Formula & Case & Functional & Remark & Potential energy (relative to the slab at rest and the projectile far away) [eV] \\
\hline
non-crystalline SiO₂ with F, in reconstructed form & one impact of a neutral 25 eV Kr atom, incident along the normal, on a line that passes 0.56 Å from F 1.4 Å below the top and 0.92 Å from Si 2.3 Å below the top, slab at 0 K, at the moment of the greatest force on the projectile & RPBE on r²SCAN geometries & not checked against measurements; one trajectory, not a mean; a learned potential made the glass & 6.17 \\
monolayer of WSe2 & one impact of a neutral 25 eV Xe atom, incident along the normal, on a line that passes 0.51 Å from Se at the top and 1.48 Å from W 1.7 Å below the top, slab at 0 K, at the moment of the greatest force on the projectile & RPBE on r²SCAN geometries & not checked against measurements; one trajectory, not a mean & 11.62 \\
bare Mo(110) & one impact of a neutral 25 eV Cl atom, incident along the normal, aimed at a point 0.1 Å from the highest Mo atom, on a line that passes 0.10 Å from Mo at the top and 1.47 Å from Mo 2.1 Å below the top, slab at 0 K, at the moment of the greatest force on the projectile & DFT (r2SCAN) & not checked against measurements; one trajectory, not a mean & 18.47 \\
free monolayer of h-BN & one impact of a neutral 25 eV Ar atom, incident along the normal, aimed at a point 0.1 Å from the middle of the widest gap between the top atoms, on a line that passes 1.35 Å from N at the top and 1.38 Å from B at the top, slab at 0 K, at the moment of the greatest force on the projectile & r²SCAN+rVV10 on r²SCAN geometries & not checked against measurements; one trajectory, not a mean & 12.93 \\
β-Si3N4(0001) with 6.0 NH2 and 6.0 NH per nm² & one impact of a neutral 50 eV Ar atom, incident along the normal, aimed at a point 0.1 Å from the highest Si atom, on a line that passes 0.52 Å from H 0.9 Å above the top and 0.98 Å from N at the top, slab at 0 K, at the moment of the greatest force on the projectile & r²SCAN+rVV10 on r²SCAN geometries & not checked against measurements; one trajectory, not a mean & 23.33 \\